CdGa4Sb4S [R3m] / r2SCAN / ΔHf: -0.34 eV per atom
Er2PdGa3 [Cm] / PBEsol / ΔHf: -0.81 eV per atom
NbBe16Sn7Ge8As32 [P-4] / r2SCAN / ΔHf: -0.22 eV per atom
SrTe2 (strontium telluride) [I4/mcm] / r2SCAN+rVV10 / ΔHf: -1.35 eV per atom
MnCrSeO6 [P21212] / r2SCAN+U+rVV10 / ΔHf: -1.45 eV per atom
AgAlSnTe4 (silver aluminum tin telluride) [I-4] / r2SCAN+rVV10 / ΔHf: -0.30 eV per atom
Pr-Th-Co compound PrThCo4 [F-43m], no spin / r2SCAN / ΔHf: 0.15 eV per atom
KSnBr2F [P21/m] / rev-vdW-DF2 / ΔHf: -1.71 eV per atom